{"compound": "chalcopyrite SnCdP2", "space_group": "I-42d", "method": "DFT-HSE06", "computed band gap [eV]": 1.17, "experiment": "band gap 1.2 eV"}